DFT results

Calculations on the reaction CH3C(C)O* → CH2C(C)O* + H* on Mo(110) with rev-vdW-DF2 (remark: not checked against measurements) yield an energy of reaction with all species adsorbed separately of -0.24 eV.
Calculations on the reaction MoO2Cl2 → MoO2Cl2* (between the inhibitors) at a full inhibitor layer of aniline (bound by aniline → C6H6N* + ½ H2; 4.5 per nm²) on clean TiN(100) surface (1.78 nm² cell) with rev-vdW-DF2//r2SCAN+rVV10 (remark: not checked against measurements) yield a reaction energy to the adsorbed products, relative to the separated reactants of -2.20 eV.
With rev-vdW-DF2//r2SCAN+rVV10, we obtain for the etch step F2(g) → F (on a further Si) + F (on its neighbour Si), with the surface's Si-Si parted (the first reaction of F2 near the Si-Si dimer bond of (*Si)2(*SiH)SiH; doped with As; As in place of a subsurface Si, two bonds from the site) on Si(100)-(2×1), with one H on each dimer atom (1.18 nm² cell) (remark: not checked against measurements) a ΔE from the separated reactants to the product of -6.19 eV.
With r2SCAN+rVV10, we obtain for the reaction O-H* + HfCl4 → O-HfCl3* + HCl (first ligand exchange) on hydroxylated monoclinic ZrO2(-111), with 2.3 terminal OH, 2.3 bridging OH and 2.3 H2O per nm² (1.33 nm² cell) (remark: not checked against measurements) a final-state energy with the by-product desorbed, referenced to the isolated reactants of -1.97 eV, a reaction energy from isolated reactants to adsorbed products (before desorption) of -2.33 eV and an energy cost of releasing the product molecule from the surface into the gas phase of 0.35 eV.
With ωB97M-V//r2SCAN+rVV10, we obtain for the reaction [C7H18NO2Si]* + Ru(tmm)(CO)3 → [C7H18NO2Si]Ru(tmm)(CO)2* + CO (Ru(tmm)(CO)3 = tricarbonyl(trimethylenemethane)ruthenium) at a full inhibitor layer of (3-aminopropyl)triethoxysilane (bound by APTES + H* → SiC7H18NO2* + C2H6O; 1.4 per nm²), less one molecule per cell, on a-SiO$_{2}$ slab with 4.1 surface OH per nm² (1.45 nm² cell) (remark: not checked against measurements; one patch of a glass that a learned potential made; the slab has a lower form) a reaction energy to the adsorbed products, relative to the separated reactants of 0.12 eV and a ΔE$_{r}$ for non-interacting reactants going to non-interacting products of 0.39 eV.
With RPBE//rev-vdW-DF2, we obtain for the reaction CCHCHCHCCCH2CO* → CH2CCCHCHCHC* + CO* on Rh(211) (remark: not checked against measurements) an energy of reaction with all species adsorbed separately of -1.18 eV.
With RPBE//rev-vdW-DF2, we obtain for the reaction Al(CH3CH(CH2)CH3)3F* + RuF4* → Al(CH3CH(CH2)CH3)2F* + Ru(CH3CH(CH2)CH3)F4* on Al-terminated RuAl(100) (remark: this method puts whole depositions too far uphill) an energy of reaction with all species adsorbed separately of -0.09 eV.
Calculations on the reaction O-H* + (O)2HfCl2* → (O)3HfCl* + HCl (later ligand exchange; following O-H* + HfCl4 → O-HfCl3* + HCl and then O-H* + O-HfCl3* → (O)2HfCl2* + HCl; the grafted Hf is bonded to three O of the surface; one surface proton has also moved) on m-HfO$_{2}$(001) surface hydroxylated with 7.6 bridge-bonded OH per nm² (1.06 nm² cell) with HSE06-D3(BJ)//r2SCAN+rVV10 (remark: not checked against measurements; may be largely strain) yield a reaction energy ΔE$_{r}$ to the isolated products of 1.85 eV, a reaction energy to the adsorbed products, before desorption of 1.46 eV and an E$_{des}$ (product) of 0.39 eV.
Calculations on the reaction CoCp2 → C10H9Co* + H* (by C-H scission; CoCp2 = bis(cyclopentadienyl)cobalt) at a full inhibitor layer of acetylacetone (enol) (bound by Hacac → C5H7O2* + ½ H2; 2.7 per nm²) on bare cobalt(0001) (1.47 nm² cell) with r2SCAN+rVV10 (remark: not checked against measurements; its electronic state is in doubt; the inhibitors move aside, over an unknown barrier) yield a reaction energy to the adsorbed products, relative to the separated reactants of 0.58 eV.
Calculations on the reaction Mo(NH)(CO)* → Mo(CO)* + NH* on Mo/N-terminated β-Mo2N(001) with optB88-vdW//rev-vdW-DF2 (remark: this method puts whole depositions too far uphill) yield an energy of reaction with all species adsorbed separately of 0.42 eV.
With optB88-vdW//rev-vdW-DF2, we obtain for the reaction W(C6H6)2* + O* → W(cyclo[CCHCHCHCHCH])(C6H6)* + OH* on W(110) (remark: this method puts whole depositions too far uphill) an energy of reaction with all species adsorbed separately of -3.27 eV.
With RPBE//rev-vdW-DF2, we obtain for the reaction Nb(CH3)* → Nb* + CH3* on Si-terminated NbSi2(10-12) (remark: this method puts whole depositions too far uphill; the surface itself rearranges) an energy of reaction with all species adsorbed separately of 0.15 eV.
Calculations on Al–I bond cleavage (Al(N(CH$_{3}$)$_{2}$)2I* → Al(N(CH$_{3}$)$_{2}$)2* + I*) on the Al termination of γ-TiAl(110) with RPBE//rev-vdW-DF2 (remark: this method puts whole depositions too far uphill) yield an energy of reaction with all species adsorbed separately of -0.03 eV.
Calculations on the reaction WO(OH)Cl2* + H* → WOCl2* + H2O* on Si-terminated tetragonal WSi2(112) with r2SCAN+rVV10//rev-vdW-DF2 (remark: this method puts whole depositions too far uphill; the surface itself rearranges) yield an energy of reaction with all species adsorbed separately of 0.81 eV.
With rev-vdW-DF2, we obtain for the reaction Co(CH3CH(CH3)NC(CH2)NCH(CH3)CH3)(iPr-amd)* → Co(iPr-amd)* + CH3CH(CH3)NC(CH2)NCH(CH3)CH3* on Si-terminated CoSi2(111) (iPr-amd: N,N'-diisopropylacetamidinate) (remark: this method puts whole depositions too far uphill) an energy of reaction with all species adsorbed separately of -1.75 eV.
Calculations on dissociation of adsorbed cyclo[C(CHC)CHCCHCHCH] into cyclo[C(CHC)CCCHCHCH]* and H* on Ru(0001) with r2SCAN+rVV10//rev-vdW-DF2 (remark: not checked against measurements) yield an energy of reaction with all species adsorbed separately of 0.25 eV.
With rev-vdW-DF2//r2SCAN+rVV10, we obtain for the reaction [C4H9S]* + Hf(OiPr)4 → OiPr* + [C4H9S]Hf(OiPr)3 (Hf(OiPr)4 = tetraisopropoxohafnium) at a full inhibitor layer of butanethiol (bound by BuSH → C4H9S* + ½ H2; 6.1 per nm²), less one molecule per cell, on bare copper(111) (1.48 nm² cell) (remark: not checked against measurements; a surface atom is drawn up, over an unknown barrier; the separated products may be too high) a ΔE$_{r}$ for non-interacting reactants going to non-interacting products of 2.08 eV.
With optB88-vdW//r2SCAN+rVV10, we obtain for the reaction MoO2Cl2 → MoO2Cl* + Cl* at a full inhibitor layer of ethanol (bound by EtOH → C2H5O* + ½ H2; 4.2 per nm²), less one molecule per cell, on bare Pt(111) (1.67 nm² cell) (remark: not checked against measurements) a reaction energy to the adsorbed products, relative to the separated reactants of -0.94 eV.
Calculations on the reaction cyclo[CH(Si)CHCHCHCH]* → (Cp)* + Si* on Si-terminated C49-TiSi2(021) (axes a < c < b) with RPBE//rev-vdW-DF2 (remark: not checked against measurements) yield an energy of reaction with all species adsorbed separately of 0.39 eV.
Calculations on the reaction Ir(acac)3* → Ir(CH3C(O)CHC(CH2)O)(acac)2* + H* on Al/Ir-terminated IrAl(110) (acac: acetylacetonate) with RPBE//rev-vdW-DF2 (remark: this method puts whole depositions too far uphill) yield an energy of reaction with all species adsorbed separately of 0.27 eV.
With optB88-vdW//r2SCAN+rVV10, we obtain for the reaction HfCl4 → HfCl3* + Cl* at a full inhibitor layer of aniline (bound by aniline → C6H6N* + ½ H2; 4.3 per nm²), less one molecule per cell, on clean NiAl(110) surface (0.92 nm² cell) (remark: not checked against measurements) a reaction energy to the adsorbed products, relative to the separated reactants of -0.57 eV.
Calculations on the ε-TaN(10$\bar{1}$1) surface reaction Ta(NH$_{2}$)Br$_{2}$(ad) + H(ad) → Ta(NH$_{2}$)Br(ad) + HBr(ad) (N termination) with optB88-vdW//rev-vdW-DF2 (remark: this method puts whole depositions too far uphill) yield an energy of reaction with all species adsorbed separately of 2.21 eV.
Calculations on the reaction O-H* + MoOCl4 → O-MoOCl3* + HCl on a-TiO$_{2}$ slab with 4.1 surface OH per nm² (1.46 nm² cell) with optB88-vdW//r2SCAN+rVV10 (remark: not checked against measurements; one patch of a glass that a learned potential made) yield a reaction energy to the adsorbed products, relative to the separated reactants of -1.23 eV, a ΔE$_{r}$ for non-interacting reactants going to non-interacting products of -0.79 eV and a byproduct desorption energy, E$_{des}$ of 0.43 eV.
With r2SCAN+rVV10, we obtain for the reaction Si-N + HF → Si-F + H-N of one molecule with one Si-N bond in Si-rich hydrogenated amorphous silicon nitride (a-SiN:H, 13 at.% H, Si$_{52}$N$_{56}$H$_{16}$ supercell) (at one 1.75 Å bond picked as typical, with the attacked Si bonded to 1 H and 3 N, and the leaving N to 3 Si at angles of 108° and 125° to the bond) (remark: this method missed its lab check on reaction energies; the glass is a bond-switching model; the attacked bond doesn't fully break) a ΔE$_{rxn}$ (vs. free molecule + empty glass, negative = favourable) of 0.25 eV.
With r2SCAN+rVV10, we obtain for the reaction Si-C + HBr → Si-Br + H-C of one molecule with one Si-C bond in hydrogenated amorphous silicon carbon nitride (SiCN:H) with 39 at.% H (model composition Si$_{36}$N$_{22}$C$_{28}$H$_{54}$) (at one 1.91 Å bond picked as typical, with the attacked Si bonded to 1 N and 3 C, and the leaving C to 4 Si at angles of 99°, 102° and 108° to the bond) (remark: this method missed its lab check on reaction energies; the glass is a bond-switching model; the molecule splits at another bond first) a ΔE$_{rxn}$ (vs. free molecule + empty glass, negative = favourable) of 0.39 eV.
With r2SCAN+rVV10//rev-vdW-DF2, we obtain for surface decomposition of SiH$_{3}$N(CH$_{3}$)$_{2}$* to SiH$_{2}$N(CH$_{3}$)$_{2}$* + H* on the Si termination of NiSi$_{2}$(111) (remark: not checked against measurements) an energy of reaction with all species adsorbed separately of -0.59 eV.
With RPBE//rev-vdW-DF2, we obtain for the reaction CO* → C* + O* on Si-terminated hexagonal MoSi2(10-11) (remark: not checked against measurements) an energy of reaction with all species adsorbed separately of -0.52 eV.
With optB88-vdW//rev-vdW-DF2, we obtain for amidine formation on Ir(111) via Me-amd(ad) + H$_{2}$O$_{2}$(ad) → HMe-amd(ad) + OOH(ad) (HMe-amd: N,N'-dimethylacetamidine, Me-amd: N,N'-dimethylacetamidinate) (remark: not checked against measurements) an energy of reaction with all species adsorbed separately of 0.14 eV.
Calculations on the reaction Ti(N(CH3)2)2Cl* + AlH(CH3)2Cl* → TiH(N(CH3)2)2Cl* + Al(CH3)2Cl* on Al-terminated Al3Ti(110) with optB88-vdW//rev-vdW-DF2 (remark: this method puts whole depositions too far uphill; an adsorbate has partly split) yield an energy of reaction with all species adsorbed separately of -0.10 eV.
Calculations on the reaction PH2* → PH* + H* (decomposition of an adsorbed fragment; the group's H moves to a surface Si atom that is two bonds from its site, and its P atom bonds to a surface Ge atom that is two bonds from its site) at the two atoms of one dimer (Si-PH2 and Si-H) on otherwise clean Si0.5Ge0.5(001)-2×1, strained to the lattice of Si (−2.0%) (2.36 nm² cell) with HSE06-D3(BJ)//r2SCAN+rVV10 (remark: not checked against measurements; one random arrangement of the alloy; the reference surface relaxed to a lower form) yield a reaction energy to the product at the most stable site found of -0.23 eV.
With RPBE//rev-vdW-DF2, we obtain for the reaction HCHO* → CH2* + O* on Ni-terminated δ-Ni2Si(100) (axes b < a < c) (remark: not checked against measurements) an energy of reaction with all species adsorbed separately of -0.49 eV.
Calculations on the reaction Cu(hfac)* → Cu* + hfac* on Al-terminated θ-CuAl2(001) (hfac: hexafluoroacetylacetonate) with r2SCAN+rVV10//rev-vdW-DF2 (remark: this method puts whole depositions too far uphill; the surface itself rearranges) yield an energy of reaction with all species adsorbed separately of -0.16 eV.